## hydroxylated monoclinic HfO2(-111), with 2.3 terminal OH and 2.3 bridging OH per nm², surface O atom (bonded to 3 Hf, and to Si of the adsorbate; 1.4 Å below the adsorbate-free surface's top heavy atom) beside intact adsorbed SiH2(NMe2)2, coverage 0.76 per nm²
r²SCAN ΔSCF on r²SCAN+rVV10 geometries results
remark: its lab check passed, but had no case like this; a bond of the surface opens
E_B(O 1s) (adsorbate-free surface E_vac = 0, calibrated to one experimental line): 536.02 eV
ΔBE(O 1s) vs. the substrate peak: 0.81 eV
O 1s core-level shift excluding final-state screening, relative to the same line of the substrate: 0.48 eV
O 1s core-level shift from the substrate line (final-state part only): 0.33 eV

## Mo(110), with half a layer of O in threefold hollows (2×1), O atom (in C12H27HfO3; bonded to C and Hf; one of 3 alike) of reacted Hf(OtBu)4 (split into C12H27HfO3 (on O) and C4H9O (on Mo)), coverage 0.55 per nm²
RPBE ΔSCF on r²SCAN+rVV10 geometries results
remark: its lab check passed, but had no case like this; other products may be lower
O 1s BE (vs. E_F, one-point calibration to experiment): 530.85 eV

## amorphous InGaZnO4 with 6.9 OH groups/nm², surface O atom (bonded to 2 Zn, and to Hf of the adsorbate; accepting an H bond from O; 1.7 Å below the adsorbate-free surface's top heavy atom) beside the adsorbed product of the step O-H* + O-Hf(NMe2)3* → (O)2Hf(NMe2)2* + HNMe2 (earlier: Hf(NMe2)4 binds at O-H and loses NMe2 as HNMe2), coverage 0.86 × 10¹⁴ cm⁻²
PBEsol ΔSCF on r²SCAN+rVV10 geometries results
remark: its lab check passed, but had no case like this; one small patch, and a learned potential made the glass; the surface is metastable, as it has a lower form; the product may have lower forms
E_B(O 1s) (adsorbate-free surface E_vac = 0, calibrated to one experimental line): 534.52 eV
ΔBE(O 1s) vs. the substrate peak: -0.13 eV

## bixbyite (Ia-3) In2O3 with a hydroxylated (111) face carrying bridging OH at an areal density of 3.4 nm⁻², O atom (in C2H6GaO; bonded to H and Ga; accepting an H bond from O) of the adsorbed product of the step O-GaEt2* + H2O → O-GaEt(OH)* + C2H6 (earlier: GaEt3 binds at O-H and loses Et as C2H6), coverage 0.56 × 10¹⁴ cm⁻²
r²SCAN ΔSCF on r²SCAN+rVV10 geometries results
remark: its lab check passed, but had no case like this; the product may have lower forms
E_B(O 1s) (adsorbate-free surface E_vac = 0, calibrated to one experimental line): 536.03 eV
ΔBE(O 1s) vs. the substrate peak: 2.16 eV
O 1s core-level shift excluding final-state screening, relative to the same line of the substrate: 0.38 eV
O 1s core-level shift from the substrate line (final-state part only): 1.78 eV

## TiN(001)/amorphous ZrO2/TiN(001) with an excess of 5.2 O atoms nm⁻², O atom (bonded to 1 Ti at 1.97 Å and 2 Zr at 2.09 to 2.10 Å; 0.4 Å from the defect's centre; 2.0 Å into the amorphous ZrO2 from the electrode's outer plane) at an O vacancy (2.0 Å into the amorphous ZrO2 from the electrode's outer plane) in a stack
LAK ΔSCF on r²SCAN geometries results
remark: atoms' shifts narrowly missed their lab check; one small model of the interface; includes a wider rearrangement of the stack; atoms move off their sites; the defect has rebonded away from its first site; the oxide's binding energies are probably too high
Fermi-level-referenced O 1s binding energy (calibrated with one measured line): 530.45 eV

## α-cristobalite SiO2 (101) with silanol number α_OH = 4.9 nm⁻² (single silanols), surface O atom (bonded to Si, and to Hf of the adsorbate; 0.3 Å below the adsorbate-free surface's top heavy atom) beside the adsorbed product of the step O-HfCl3* + Me2NNH2 → O-HfCl2(NHNMe2)* + HCl (earlier: HfCl4 binds at O-H and loses Cl as HCl), coverage 0.61 × 10¹⁴ cm⁻²
HSE06 ΔSCF on r²SCAN+rVV10 geometries results
remark: its lab check passed, but had no case like this; the product may have lower forms
E_B(O 1s) (adsorbate-free surface E_vac = 0, calibrated to one experimental line): 536.84 eV
ΔBE(O 1s) vs. the substrate peak: -1.11 eV

## amorphous HfO2 and amorphous SiO2 between TiN(001) electrodes with 1.7 more O per nm², O atom (bonded to 2 Hf at 2.05 to 2.14 Å and 1 Ti at 2.06 Å; 2.8 Å from the defect's centre; 2.1 Å into the amorphous HfO2 from the electrode's outer plane) at an N vacancy (in the electrode's outer plane against the amorphous HfO2) in a stack
LAK ΔSCF on r²SCAN geometries results
remark: atoms' shifts narrowly missed their lab check; one small model of the interface; the stack has a lower, rebuilt form; the oxide's binding energies are probably too high
Fermi-level-referenced O 1s binding energy (calibrated with one measured line): 530.70 eV

## β-phase Ga2O3 (010) facet with a hydroxyl layer of 5.8 terminally bound and 5.8 bridge-bonded OH per nm², O atom (in C5H7O2; bonded to C; accepting 2 H bonds from O) of reacted acetylacetone (enol) (split into C5H7O2 (on Ga) and H (on O)), coverage 0.73 × 10¹⁴ cm⁻²
PBEsol ΔSCF on r²SCAN+rVV10 geometries results
remark: its lab check passed, but had no case like this; other products may be lower
E_B(O 1s) (adsorbate-free surface E_vac = 0, calibrated to one experimental line): 536.85 eV
ΔBE(O 1s) vs. the substrate peak: 1.08 eV

## hydroxylated α-Al2O3(0001) surface with 15.3 bridging OH groups per nm², surface O atom (bonded to H and 2 Al, and to Al of the adsorbate; donating 2 H bonds to O; 0.1 Å below the adsorbate-free surface's top heavy atom; one of 2 alike) beside the adsorbed product of the step O-AlH2(NEtMe2)* + H2O → O-AlH(OH)(NEtMe2)* + H2 (earlier: AlH3(NEtMe2) binds at O-H and loses H as H2), coverage 0.73 × 10¹⁴ cm⁻²
PBEsol ΔSCF on r²SCAN+rVV10 geometries results
remark: its lab check passed, but had no case like this; the product may have lower forms
E_B(O 1s) (adsorbate-free surface E_vac = 0, calibrated to one experimental line): 535.85 eV
ΔBE(O 1s) vs. the substrate peak: 1.51 eV

## Cl:Si0.5Ge0.5(100)-(2×1) with both atoms of every dimer singly Cl-terminated, O atom (in O3Ru; bonded to Ru, and to Si of the surface) of reacted RuO4 (split into O2Ru (on Ge and Si), O (on Ge and Si) and O (on Si)), coverage 0.82 × 10¹⁴ cm⁻²
PBEsol ΔSCF on r²SCAN+rVV10 geometries results
remark: its lab check passed, but had no case like this; one random arrangement of the alloy; other products may be lower
E_B(O 1s) (adsorbate-free surface E_vac = 0, calibrated to one experimental line): 536.28 eV

## bare 4H-SiC(11-20), O atom (bonded to C, and to Si of the surface) of intact adsorbed acetylacetone (enol), coverage 0.93 per nm²
PBEsol ΔSCF on r²SCAN+rVV10 geometries results
remark: at best metastable, as a reacted form is lower
E_B(O 1s) (adsorbate-free surface E_vac = 0, calibrated to one experimental line): 536.64 eV

## hydroxylated rutile SnO2(110), with 4.7 terminal OH and 4.7 bridging OH per nm², surface O atom (bonded to Sn, and to Sn of the adsorbate; 0.1 Å above the adsorbate-free surface's top heavy atom) beside the adsorbed product of the step O-H* + O-Sn(NMe2)3* → (O)2Sn(NMe2)2* + HNMe2 (earlier: Sn(NMe2)4 binds at O-H and loses NMe2 as HNMe2), coverage 0.78 per nm²
r²SCAN ΔSCF on r²SCAN+rVV10 geometries results
remark: its lab check passed, but had no case like this; the product may have lower forms
E_B(O 1s) (adsorbate-free surface E_vac = 0, calibrated to one experimental line): 535.55 eV
ΔBE(O 1s) vs. the substrate peak: -0.46 eV
O 1s core-level shift excluding final-state screening, relative to the same line of the substrate: -0.55 eV
O 1s core-level shift from the substrate line (final-state part only): 0.09 eV

## bare W(110), O atom (bonded to 3 W of the surface) of the adsorbed product of the step OH* → O* + H* (earlier: OH is adsorbed alone), coverage 0.88 per nm²
r²SCAN ΔSCF on r²SCAN+rVV10 geometries results
remark: its lab check passed, but had no case like this; the product may have lower forms
O 1s BE (vs. E_F, one-point calibration to experiment): 530.48 eV

## amorphous Si2N2O with 1.7 NH2, 3.4 OH and 3.4 NH per nm², surface O atom (bonded to Si, and to Al of the adsorbate; accepting an H bond from N; 0.4 Å below the adsorbate-free surface's top heavy atom) beside intact adsorbed AlCl3, coverage 0.85 per nm²
r²SCAN ΔSCF on r²SCAN+rVV10 geometries results
remark: its lab check passed, but had no case like this; one small patch, and a learned potential made the glass; the surface is metastable, as it has a lower form; a bond of the surface opens
E_B(O 1s) (adsorbate-free surface E_vac = 0, calibrated to one experimental line): 535.80 eV
ΔBE(O 1s) vs. the substrate peak: -0.55 eV
O 1s core-level shift excluding final-state screening, relative to the same line of the substrate: -0.78 eV
O 1s core-level shift from the substrate line (final-state part only): 0.23 eV

## hydroxylated wurtzite ZnO(10-10) slab with surface densities of 3.0 terminal OH, 3.0 bridging OH and 3.0 H2O per nm², surface O atom (bonded to H and Zn, and to In of the adsorbate; donating an H bond to O; level with the adsorbate-free surface's top heavy atom) beside the adsorbed product of the step O-H* + InMe3 → O-InMe2* + CH4, coverage 0.75 × 10¹⁴ cm⁻²
r²SCAN ΔSCF on r²SCAN+rVV10 geometries results
remark: its lab check passed, but had no case like this; the product may have lower forms
E_B(O 1s) (adsorbate-free surface E_vac = 0, calibrated to one experimental line): 535.66 eV
ΔBE(O 1s) vs. the substrate peak: 0.70 eV
O 1s core-level shift excluding final-state screening, relative to the same line of the substrate: -0.25 eV
O 1s core-level shift from the substrate line (final-state part only): 0.95 eV

## bare Cu(100) slab, O atom (bonded to 2 O) of intact adsorbed O3, coverage 0.99 × 10¹⁴ cm⁻²
r²SCAN ΔSCF on r²SCAN+rVV10 geometries results
remark: at best metastable, as a reacted form is lower
O 1s BE (vs. E_F, one-point calibration to experiment): 532.26 eV

## Ge(100)-(2×1):H,OH with one of each on every dimer and all OH along the same edge of the row, O atom (in O2; bonded to O, and to Ge of the surface; one of 2 alike) of reacted O2 (inserted into a surface Ge-Ge bond), coverage 0.78 × 10¹⁴ cm⁻²
PBEsol ΔSCF on r²SCAN+rVV10 geometries results
remark: other products may be lower; less sure, as electrons probably drifted into a level that the hole pulls down
E_B(O 1s) (adsorbate-free surface E_vac = 0, calibrated to one experimental line): 536.07 eV

## TiN(100) (clean surface), O atom (bonded to C, and to Ti of the surface) of intact adsorbed COS, coverage 0.86 × 10¹⁴ cm⁻²
r²SCAN ΔSCF on r²SCAN+rVV10 geometries results
remark: its lab check passed, but had no case like this
O 1s BE (vs. E_F, one-point calibration to experiment): 531.31 eV

## GaN(10-10) (clean surface), O atom (bonded to H and C; donating an H bond to N) of intact adsorbed HCOOH, coverage 1.01 × 10¹⁴ cm⁻²
PBEsol ΔSCF on r²SCAN+rVV10 geometries results
remark: its lab check passed, but had no case like this; at best metastable, as a reacted form is lower
E_B(O 1s) (adsorbate-free surface E_vac = 0, calibrated to one experimental line): 536.92 eV

## Cu2O(111) (clean surface), surface O atom (bonded to H and 3 Cu; 0.2 Å below the adsorbate-free surface's top heavy atom) beside intact adsorbed HCOOH, coverage 0.81 × 10¹⁴ cm⁻²
PBEsol ΔSCF on r²SCAN+rVV10 geometries results
remark: its lab check passed, but had no case like this; another termination may be more stable; the surface is metastable, as it has a lower form; partly dissociated, with a bond stretched by over 18%; includes a rearrangement of the slab
E_B(O 1s) (adsorbate-free surface E_vac = 0, calibrated to one experimental line): 536.38 eV
ΔBE(O 1s) vs. the substrate peak: 0.37 eV

## bixbyite (Ia-3) Y2O3 with a hydroxylated (111) face carrying bridging OH at an areal density of 3.1 nm⁻², O atom (in CHO2; bonded to C, and to 2 Y of the surface) of reacted HCOOH (split into CHO2 (on Y) and H (on O)), coverage 0.52 × 10¹⁴ cm⁻²
r²SCAN ΔSCF on r²SCAN+rVV10 geometries results
remark: its lab check passed, but had no case like this; other products may be lower
E_B(O 1s) (adsorbate-free surface E_vac = 0, calibrated to one experimental line): 536.11 eV
ΔBE(O 1s) vs. the substrate peak: 3.22 eV
O 1s core-level shift excluding final-state screening, relative to the same line of the substrate: 1.91 eV
O 1s core-level shift from the substrate line (final-state part only): 1.31 eV

## amorphous Ta2O5 with 4.7 OH per nm², surface O atom (bonded to H and Ta, and to Al of the adsorbate; 2.3 Å below the adsorbate-free surface's top heavy atom) beside the adsorbed product of the step O-H* + O-AlEt2* → (O)2AlEt* + C2H6 (earlier: AlEt3 monomer binds at O-H and loses Et as C2H6), coverage 0.79 per nm²
PBEsol ΔSCF on r²SCAN+rVV10 geometries results
remark: its lab check passed, but had no case like this; one small patch, and a learned potential made the glass; the surface is metastable, as it has a lower form; the product may have lower forms
E_B(O 1s) (adsorbate-free surface E_vac = 0, calibrated to one experimental line): 537.03 eV
ΔBE(O 1s) vs. the substrate peak: 1.69 eV

## bare Ta(110) slab, O atom (bonded to 3 Ta of the surface) of reacted NO (split into N (on Ta) and O (on Ta)), coverage 0.81 × 10¹⁴ cm⁻²
PBEsol ΔSCF on r²SCAN+rVV10 geometries results
remark: other products may be lower
O 1s BE (vs. E_F, one-point calibration to experiment): 530.79 eV

## La2O3(0001) (hexagonal, hydroxylated, 10.0 OH/nm²), surface O atom (bonded to H and 3 La, and to Zr of the adsorbate; donating an H bond to O; 0.1 Å below the adsorbate-free surface's top heavy atom) beside the adsorbed product of the step O-Zr(NMe2)3* + H2O → O-Zr(NMe2)2(OH)* + HNMe2 (earlier: Zr(NMe2)4 binds at O-H and loses NMe2 as HNMe2), coverage 0.83 × 10¹⁴ cm⁻²
HSE06 ΔSCF on r²SCAN+rVV10 geometries results
remark: its lab check passed, but had no case like this; one of several forms of this termination; the surface is metastable, as it has a lower form; the product may have lower forms; a little less sure, as it converged slowly
E_B(O 1s) (adsorbate-free surface E_vac = 0, calibrated to one experimental line): 534.11 eV